| Formula | Symmetry | System | Method | Remark | Mean defect-induced phonon scattering rate at 2 THz [ns⁻¹] | Mean defect-induced phonon scattering rate at 3 THz [ns⁻¹] | Mean defect-induced phonon scattering rate at 4 THz [ns⁻¹] | Mean defect-induced phonon scattering rate at 6 THz [ns⁻¹] | Mean defect-induced phonon scattering rate at 8 THz [ns⁻¹] | Mean defect-induced phonon scattering rate at 12 THz [ns⁻¹] |
|---|---|---|---|---|---|---|---|---|---|---|
| 4H-SiC | P6₃mc | platinum substituting for silicon, 4H, hex. Si site, net charge +2, 1E+20 defects/cc, excl. free-carrier scattering | r²SCAN + T-matrix and Boltzmann transport | this method missed its lab check on dopants that give free carriers; the defect's scattering is probably a little low | 6.3 | 370 | 270 | 58 | 63 | 96 |